DFT results

cubic diamond (C), Cr_C defect, charge 0, spin 1, about Td symmetry, nucleus: Cr with 12 C at 1.78 to 2.57 Å, part of the defect and with the most spin / DFT-HSE06 (remark: transition-metal guests' couplings missed their lab check; the orbital term is left out, and may be large) / Fermi contact hyperfine coupling of ⁵³Cr: 7.29 MHz / anisotropic hyperfine constant b of ⁵³Cr (A∥ = a + 2b): 0.00 MHz
B1 N1 (F-43m), Cr_B defect, charge -2, spin 5/2, about Td symmetry, nucleus: Cr with 4 N at 1.88 Å, part of the defect and with the most spin / r2SCAN on HSE06 geometries (remark: transition-metal guests' couplings missed their lab check; the orbital term is left out, and may be large; in a test radical the isotropic part was over 25% off the all-electron value) / Fermi contact hyperfine coupling of ⁵³Cr: 9.21 MHz / anisotropic hyperfine constant b of ⁵³Cr (A∥ = a + 2b): 0.00 MHz
alpha-Al2O3, Cr_Al defect, charge -2, spin 5/2, about C3 symmetry, nucleus: Cr with 3 O at 2.01 Å, part of the defect and with the most spin / DD-PBE0 on HSE06 geometries (remark: transition-metal guests' couplings missed their lab check; the orbital term is left out, and may be large) / Fermi contact hyperfine coupling of ⁵³Cr: 16.9 MHz / anisotropic hyperfine constant b of ⁵³Cr (A∥ = a + 2b): 1.18 MHz
zinc-blende GaAs (F-43m), Cr_Ga defect, charge -1, spin 2, about Cs symmetry, nucleus: Cr with 4 As at 2.48 to 2.51 Å, part of the defect and with the most spin / DD-PBE0 on HSE06 geometries (remark: transition-metal guests' couplings missed their lab check; the orbital term is left out, and may be large) / Fermi contact hyperfine coupling of ⁵³Cr: 11.9 MHz / anisotropic hyperfine constant b of ⁵³Cr (A∥ = a + 2b): -3.16 MHz
sinoite (Si2N2O), Cr_Si defect, charge +1, spin 1/2, about C1 symmetry, nucleus: Cr with 1 O at 1.70 Å and 3 N at 1.75 to 1.77 Å, part of the defect and with the most spin / DFT-HSE06 (remark: transition-metal guests' couplings missed their lab check; the orbital term is left out, and may be large) / Fermi contact hyperfine coupling of ⁵³Cr: 20.1 MHz / anisotropic hyperfine constant b of ⁵³Cr (A∥ = a + 2b): -20.5 MHz
anatase TiO2, Cr_Ti defect, charge -1, spin 3/2, about D2d symmetry, nucleus: Cr with 6 O at 1.97 to 1.98 Å, part of the defect and with the most spin / DD-PBE0 on HSE06 geometries (remark: transition-metal guests' couplings missed their lab check; the orbital term is left out, and may be large) / Fermi contact hyperfine coupling of ⁵³Cr: 30.7 MHz / anisotropic hyperfine constant b of ⁵³Cr (A∥ = a + 2b): -0.15 MHz
c-Si, Cr_i-Ga_Si pair, charge 0, spin 5/2, about C3v symmetry, nucleus: Cr with 9 Si at 2.50 to 2.76 Å and 1 Ga at 2.51 Å, part of the defect and with the most spin / r2SCAN on HSE06 geometries (remark: transition-metal guests' couplings missed their lab check; the orbital term is left out, and may be large; in a test radical the isotropic part was over 25% off the all-electron value) / Fermi contact hyperfine coupling of ⁵³Cr: 7.53 MHz / anisotropic hyperfine constant b of ⁵³Cr (A∥ = a + 2b): -0.07 MHz